Simulation summary

| compound | symmetry | case | method | α(589 nm) [per μm] | photovoltaic efficiency limit for an absorber thickness of 500 nm [%] | IPA optical dielectric constant | Abbe number |
|---|---|---|---|---|---|---|---|
| Fe6ZnHgCa8Si16O48 | C2 | gap: HSE06, wavelength: 589, thickness: 500 | r2SCAN+U with independent particles and HSE06's gap | 0.00 | 0.2 | 3.05 | 51.1 |